| Compound | Symmetry | Method | Remark | Highest zone-center phonon frequency [cm⁻¹] |
|---|---|---|---|---|
| Al3Cu2Ir | No. 123 | PBEsol | without LO-TO splitting | 381 |